- SiF3N(CH3)2 adsorbed on the Si-terminated HfSi(210) surface (b < c < a): rev-vdW-DF2 adsorption zero-point energy difference, adsorbed minus free state 0.03 eV, net QTAIM charge on the adsorbate -0.14 e, ΔΦ upon adsorption (1 adsorbate per 1.07 nm²) -0.49 eV, maximum harmonic vibrational wavenumber of the adsorbate 3029 cm⁻¹
- adsorbed AlH2Br on Al/Sc-terminated Al3Sc(111): rev-vdW-DF2 (remark: some starts fell apart, so it may be short-lived) adsorption zero-point energy difference, adsorbed minus free state 0.02 eV, ΔΦ upon adsorption (1 adsorbate per 1.16 nm²) 0.22 eV, maximum harmonic vibrational wavenumber of the adsorbate 1866 cm⁻¹
- adsorbed AlBr on Al-terminated Al3Ta(110): rev-vdW-DF2 (remark: the surface itself rearranges; some starts fell apart, so it may be short-lived) adsorption zero-point energy difference, adsorbed minus free state 0.04 eV, ΔΦ upon adsorption (1 adsorbate per 1.4 nm²) 0.23 eV, maximum harmonic vibrational wavenumber of the adsorbate 387 cm⁻¹
- atomic F adsorbed on Mo(110): rev-vdW-DF2 adsorption zero-point energy difference, adsorbed minus free state 0.04 eV, net QTAIM charge on the adsorbate -0.73 e, ΔΦ upon adsorption (1 adsorbate per 1.12 nm²) 0.01 eV, maximum harmonic vibrational wavenumber of the adsorbate 361 cm⁻¹
- adsorbed O2 on Si-terminated Mo3Si(110): rev-vdW-DF2 adsorption zero-point energy difference, adsorbed minus free state 0.04 eV, net QTAIM charge on the adsorbate -1.30 e, ΔΦ upon adsorption (1 adsorbate per 1.35 nm²) 0.42 eV, maximum harmonic vibrational wavenumber of the adsorbate 607 cm⁻¹
- SiBr2/C54-TiSi2(111) (Si-terminated): rev-vdW-DF2 (remark: some starts fell apart, so it may be short-lived) adsorption zero-point energy difference, adsorbed minus free state 0.03 eV, net QTAIM charge on the adsorbate -0.31 e, ΔΦ upon adsorption (1 adsorbate per 1.36 nm²) 0.21 eV, maximum harmonic vibrational wavenumber of the adsorbate 406 cm⁻¹
- Ru(PhEt)(chd) adsorbed on Ru(0001), PhEt: ethylbenzene, chd: 1,3-cyclohexadiene: rev-vdW-DF2 adsorption zero-point energy difference, adsorbed minus free state -0.11 eV, net QTAIM charge on the adsorbate -0.07 e, ΔΦ upon adsorption (1 adsorbate per 1.59 nm²) -1.28 eV, maximum harmonic vibrational wavenumber of the adsorbate 3079 cm⁻¹
- CH3OH on the (111) surface of rhodium: rev-vdW-DF2 adsorption zero-point energy difference, adsorbed minus free state 0.05 eV, net QTAIM charge on the adsorbate 0.06 e, ΔΦ upon adsorption (1 adsorbate per 1.01 nm²) -0.79 eV, maximum harmonic vibrational wavenumber of the adsorbate 3541 cm⁻¹
- adsorbed Co(CO)4 on Al/Co-terminated CoAl(110): rev-vdW-DF2 (remark: some starts fell apart, so it may be short-lived) adsorption zero-point energy difference, adsorbed minus free state 0.02 eV, net QTAIM charge on the adsorbate -1.05 e, ΔΦ upon adsorption (1 adsorbate per 0.91 nm²) 0.75 eV, maximum harmonic vibrational wavenumber of the adsorbate 2021 cm⁻¹
- ring-closed CH2CH2CH2CH2CH2 adsorbed on the silicon-terminated (111) face of NiSi2: rev-vdW-DF2 adsorption zero-point energy difference, adsorbed minus free state 0 eV, net QTAIM charge on the adsorbate -0.05 e, ΔΦ upon adsorption (1 adsorbate per 1.15 nm²) -0.12 eV, maximum harmonic vibrational wavenumber of the adsorbate 2995 cm⁻¹
- atomic Br adsorbed on Si-terminated ZrSi2(021) (axes c < a < b): rev-vdW-DF2 adsorption zero-point energy difference, adsorbed minus free state 0.02 eV, net QTAIM charge on the adsorbate -0.60 e, ΔΦ upon adsorption (1 adsorbate per 0.92 nm²) -0.12 eV, maximum harmonic vibrational wavenumber of the adsorbate 170 cm⁻¹
- cod adsorbed on Al-terminated θ-CuAl2(001), cod: 1,5-cyclooctadiene: rev-vdW-DF2 adsorption zero-point energy difference, adsorbed minus free state -0.02 eV, net QTAIM charge on the adsorbate -1.34 e, ΔΦ upon adsorption (1 adsorbate per 1.46 nm²) 0.00 eV, maximum harmonic vibrational wavenumber of the adsorbate 3052 cm⁻¹
- adsorbed HN(CH3)2 on Co/Si-terminated CoSi(100): rev-vdW-DF2 adsorption zero-point energy difference, adsorbed minus free state 0.09 eV, net QTAIM charge on the adsorbate 0.11 e, ΔΦ upon adsorption (1 adsorbate per 1.17 nm²) -0.81 eV, maximum harmonic vibrational wavenumber of the adsorbate 3320 cm⁻¹
- RhCp(CO)2 adsorbed on Al/Rh-terminated RhAl(110): rev-vdW-DF2 adsorption zero-point energy difference, adsorbed minus free state -0.01 eV, net QTAIM charge on the adsorbate -0.61 e, ΔΦ upon adsorption (1 adsorbate per 1.77 nm²) -0.39 eV, maximum harmonic vibrational wavenumber of the adsorbate 3161 cm⁻¹
- SiH3OC(CH3)(CHC(CH3)(O)) adsorbed on Si-terminated PtSi(011) (axes b < a < c): rev-vdW-DF2 (remark: a lower, chelated state may have been missed) adsorption zero-point energy difference, adsorbed minus free state 0 eV, net QTAIM charge on the adsorbate -1.31 e, ΔΦ upon adsorption (1 adsorbate per 1.58 nm²) -0.31 eV, maximum harmonic vibrational wavenumber of the adsorbate 3081 cm⁻¹
- adsorbed SiF4 on Si-terminated CoSi2(111): rev-vdW-DF2 adsorption zero-point energy difference, adsorbed minus free state 0.02 eV, net QTAIM charge on the adsorbate -0.05 e, ΔΦ upon adsorption (1 adsorbate per 1.12 nm²) 0.00 eV, maximum harmonic vibrational wavenumber of the adsorbate 981 cm⁻¹